Calculated properties

In experiments on Bi2Se3 (R-3m), the Young's modulus is 58.6 GPa (thin film on sapphire, approximate value). With r²SCAN+D4, we obtain for Bi2Se3 (space group Fddd) a modulus of rigidity of 18 GPa and an elastic modulus of 45 GPa.